First-principles data

1. LiCa2RuO6 (P21/c), neutral Ru-on-Li antisite, 40-atom cell: DFT (r2SCAN) mean radial shift ⟨Δr⟩ of the defect's first neighbours (negative if inward) -0.130 Å, maximum displacement of a host atom from its unrelaxed position 0.172 Å
2. InZr4Ge (#124), neutral Zr vacancy defect (v(Zr)), 24-atom supercell: DFT (r2SCAN) mean radial shift ⟨Δr⟩ of the defect's first neighbours (negative if inward) -0.454 Å, maximum displacement of a host atom from its unrelaxed position 1.397 Å
3. In2SnGeP4 (#42), neutral antisite In on the Sn sublattice (In(Sn)), 32-atom supercell: DFT (r2SCAN) mean radial shift ⟨Δr⟩ of the defect's first neighbours (negative if inward) -0.034 Å, maximum displacement of a host atom from its unrelaxed position 0.196 Å
4. ordered Ta0.75Nb0.25Co3 (#187), neutral antisite Ta on the Co sublattice (Ta(Co)) (next to 8 Co, 1 Nb and 3 Ta), 48-atom supercell: DFT (r2SCAN) mean radial shift ⟨Δr⟩ of the defect's first neighbours (negative if inward) 0.072 Å, maximum displacement of a host atom from its unrelaxed position 0.167 Å
5. Pb2MgSe3 (#164), neutral Se vacancy defect (v(Se)) (site 3 of 4), 48-atom supercell: DFT (r2SCAN) mean radial shift ⟨Δr⟩ of the defect's first neighbours (negative if inward) -0.117 Å, maximum displacement of a host atom from its unrelaxed position 0.117 Å
6. Al2Ga4P3As3 (#6), neutral antisite P on the As sublattice (P(As)) (site 2 of 3), 24-atom supercell: DFT (r2SCAN) mean radial shift ⟨Δr⟩ of the defect's first neighbours (negative if inward) -0.053 Å, maximum displacement of a host atom from its unrelaxed position 0.067 Å
7. Cu5Ge (#12), neutral antisite Ge on the Cu sublattice (Ge(Cu)) (site 2 of 3), 36-atom supercell: DFT (r2SCAN) mean radial shift ⟨Δr⟩ of the defect's first neighbours (negative if inward) 0.037 Å, maximum displacement of a host atom from its unrelaxed position 0.161 Å
8. AlFe6Ge (#187), neutral antisite Ge on the Fe sublattice (Ge(Fe)) (site 2 of 2), 24-atom supercell: DFT (r2SCAN) mean radial shift ⟨Δr⟩ of the defect's first neighbours (negative if inward) 0.028 Å, maximum displacement of a host atom from its unrelaxed position 0.138 Å
9. LaPt2Zn4 (P42/mnm), neutral Pt-on-Zn antisite, 28-atom cell: DFT (r2SCAN) mean radial shift ⟨Δr⟩ of the defect's first neighbours (negative if inward) 0.009 Å, maximum displacement of a host atom from its unrelaxed position 0.282 Å
10. AlGa2InSb4 (#115), neutral Ga vacancy defect (v(Ga)), 32-atom supercell: DFT (r2SCAN) mean radial shift ⟨Δr⟩ of the defect's first neighbours (negative if inward) -0.248 Å, maximum displacement of a host atom from its unrelaxed position 0.298 Å
11. Ca3LaPt8 (P3m1), neutral Ca vacancy (next to 4 Ca and 12 Pt), 36-atom cell: DFT (r2SCAN) mean radial shift ⟨Δr⟩ of the defect's first neighbours (negative if inward) -0.065 Å, maximum displacement of a host atom from its unrelaxed position 0.542 Å
12. SnCa2GeSe4 (#10), neutral Ge vacancy defect (v(Ge)), 32-atom supercell: DFT (r2SCAN) mean radial shift ⟨Δr⟩ of the defect's first neighbours (negative if inward) 0.116 Å, maximum displacement of a host atom from its unrelaxed position 0.290 Å